{"compound": "Cs₂F₆LiLu", "space_group": "Fm-3m", "method": "HSE", "theoretical smallest valence-to-conduction band separation at the same k-point [eV]": 9.53}